DFT results

Compound, Space group, System, Theory, Result
ordered Sr2Mg0.5Cd0.5PAs, No. 6, -, r²SCAN, lowest zone-centre optic mode frequency (negative when imaginary) 49.46 cm⁻¹
Li5AgCu4, Cmmm, -2.25% uniaxial strain along [100], r²SCAN, lowest zone-centre optic mode frequency (negative when imaginary) 53.91 cm⁻¹
hexagonal PtSn, -, biaxially strained by +0.75% in the (0001) plane, HSE, lowest zone-centre optic mode frequency (negative when imaginary) 73.60 cm⁻¹
ordered Ga0.4Al0.6P0.6As0.4, No. 44, -, r²SCAN, "lowest zone-centre optic mode frequency (negative when imaginary) 84.51 cm⁻¹; directionally averaged lattice thermal conductivity κ_L at 300 K 34.46 W m-1 K-1; κ_l,avg (300 K, no isotope scattering) 34.97 W m-1 K-1"